Computed values

We ran PBE+D3(BJ) on a nanosheet of Sb2Se2Te (bilayer, parallel stacking, Se over Te) (remark: doubtful) and found that its electron affinity (EA) is 4.14 eV.
When AlGaPAs (P-4m2, no. 115) (m/n superlattice, m = 4, n = 4) is calculated with HSE06@PBE, the computed E_gap is 1.77 eV.
We ran MACE-MPA-0 (machine-learned potential) on PdPtGeSi (P21, no. 4) (m/n superlattice, m = 2, n = 2) and found that its bulk modulus is 144 GPa.
When Zr2AlAsTe2 (P-4m2, no. 115) is calculated with PET-OMat-S (machine-learned potential) (remark: doubtful: it relaxed to a cell whose proportions differ from the given one's by over 8%), the V/N is 22.0 Å³/atom.
We ran GGA-PBE on PdCoSi2 (Pmc21, no. 26) and found that its computed E_gap is 0.00 eV.
When TiSiGe2 (P-4m2) (2 + 2 superlattice) is calculated with r²SCAN (remark: doubtful: it includes the strain energy of another functional's geometry), the formation energy is 0.24 eV atom⁻¹.
When NaBiTe2 (I41/amd, no. 141) is calculated with PET-OMat-S (machine-learned potential), the V/N is 33.4 Å³/atom.
We ran PBE+D3 on a sheet of BiSbSTe2 (two layers, turned 180°, Te over Te) (remark: doubtful) and found that its electron affinity (EA) is 4.29 eV.